{"compound": "monoclinic YIr3B2 (001)", "space_group": "C2/m", "method": "DFT-r2SCAN", "surface energy [J/m²]": 1.74}
{"compound": "ThNCl", "space_group": "P4/nmm", "system": "(001) surface", "method": "DFT-r2SCAN", "ionisation energy by the slab's functional [eV]": 6.07, "electron affinity by the slab's functional [eV]": 3.18}